* InGaZnO4 (amorphous), O atom (bonded to 2 In and 1 Ga; 3.31 Å from the defect) at an O vacancy holding one H (charge -1; as H on metal; the missing O was bonded to 2 In and 1 Zn; nearest metals In at 1.9 Å, Zn at 2.2 Å, In at 2.2 Å, Ga at 3.3 Å and Ga at 3.6 Å): r²SCAN (remark: such values missed their lab check; a learned potential made the glass; it may ionize in a larger cell; metals trap two of the electrons, and in HSE06 such forms are almost never as stable as charge +1; includes a lasting rearrangement of the glass) ¹⁷O NMR quadrupolar coupling parameter C_Q 3.39 MHz, quadrupolar asymmetry 0.54